Calculated properties

Q: What does r²SCAN+U give for NiAu2GeO4 in P2/m (remark: without LO-TO splitting)?
A: The highest zone-center phonon frequency is 693 cm⁻¹.